When an isolated slab with 8 metal-atom layers built from bulk P21/c ZrO2 in the (110) orientation (both in-plane lattice parameters strained by +1.5%, bare faces) is calculated with r²SCAN+rVV10 (remark: this method missed its lab check), the deviation of the cation interplanar spacing d_1,2 from its bulk value (planes indexed from the surface, averaged over the two film surfaces) is -17.7 %, the deviation of the cation interplanar spacing d_2,3 from its bulk value (planes indexed from the surface, averaged over the two film surfaces) is 7.7 %, the deviation of the cation interplanar spacing d_3,4 from its bulk value (planes indexed from the surface, averaged over the two film surfaces) is -5.8 % and the deviation of the cation interplanar spacing d_4,5 from its bulk value (planes indexed from the surface, averaged over the two film surfaces) is 3.3 %.
We ran r²SCAN+rVV10 on an isolated slab with 6 metal-atom layers built from bulk P21/c HfO2 in the (010) orientation (both in-plane lattice parameters strained by +1.5%, bare faces) (remark: this method missed its lab check) and found that its deviation of the cation interplanar spacing d_1,2 from its bulk value (planes indexed from the surface, averaged over the two film surfaces) is -8.2 %, its deviation of the cation interplanar spacing d_2,3 from its bulk value (planes indexed from the surface, averaged over the two film surfaces) is 2.1 % and its deviation of the cation interplanar spacing d_3,4 from its bulk value (planes indexed from the surface, averaged over the two film surfaces) is -0.8 %.
When a freestanding Hf0.5Zr0.5O2 membrane with (001) faces and 6 cation layers, derived from the polar oIII polymorph (Pca2_1) (polar axis c, Hf and Zr in alternate planes, with 2 × (OH⁻ added on the positive face and H⁺ added on the negative face) per 26 Å² cell, faces named by its polarization as cut) is calculated with r²SCAN+rVV10 (remark: not checked against measurements; the film left that phase as it relaxed, and what it became depends on the search), the bulk-referenced out-of-plane strain between cation planes 1 and 2 (labeled from the face with positive bound polarization charge) is 4.0 %, the bulk-referenced out-of-plane strain between cation planes 2 and 3 (labeled from the face with positive bound polarization charge) is 3.0 %, the bulk-referenced out-of-plane strain between cation planes 3 and 4 (labeled from the face with positive bound polarization charge) is 3.5 %, the bulk-referenced out-of-plane strain between cation planes 4 and 5 (labeled from the face with positive bound polarization charge) is 3.0 % and the bulk-referenced out-of-plane strain between cation planes 5 and 6 (labeled from the face with positive bound polarization charge) is 4.0 %.